Computed values

Formula	Space group	Functional	Result
Cu5Sc5O13	P1	DFT-r2SCAN	electron effective mass m* 4.70 m₀
tetragonal Co<sub>3</sub>Ru	I4/mmm, no. 139	DFT-r2SCAN	number of 3d electrons per cobalt atom in filled states 7.7; band center ε_3d − E<sub>F</sub> of occupied Co states -2.85 eV; number of 4d electrons per ruthenium atom in filled states 7.5; band center ε_4d − E<sub>F</sub> of occupied Ru states -2.90 eV
tetragonal SrLa<sub>3</sub>Au<sub>4</sub>	P4/mmm, no. 123	DFT-r2SCAN	orbital-resolved DOS at E<sub>F</sub> for Sr 4d (eV⁻¹ per Sr atom) 0.58; orbital-resolved DOS at E<sub>F</sub> for La 5d (eV⁻¹ per La atom) 0.98; orbital-resolved DOS at E<sub>F</sub> for La 4f (eV⁻¹ per La atom) 0.15; orbital-resolved DOS at E<sub>F</sub> for Au 5d (eV⁻¹ per Au atom) 0.097
orthorhombic Ag<sub>2</sub>CdSnSe<sub>2</sub>S<sub>2</sub>	Fmm2, no. 42	r2SCAN+rVV10	elastic constant C<sub>11</sub> 77.4 GPa; elastic constant C<sub>12</sub> 37.9 GPa; elastic constant C<sub>13</sub> 48.6 GPa; elastic constant C<sub>22</sub> 84.1 GPa; elastic constant C<sub>23</sub> 53.4 GPa; elastic constant C<sub>33</sub> 68.9 GPa